Computed values

Crystal & System & Method & Minimum Y-C distance [Å] \\
\hline
gaseous Y(vinyl)3⁺ & doublet, rearranged, cation of: trivinylyttrium & ωB97X-D3(BJ) & 2.222 \\